Calculated properties

According to DFT-HSE06, cation-anion co-doped m-HfO2 (P21/c), La on 12.5% of cation sites, F on 6.25% of anion sites (stress-free, one quasi-random Hf28La4O60F4 cell) (remark: not checked against measurements) has an average high-frequency dielectric constant ε_∞ of 4.12.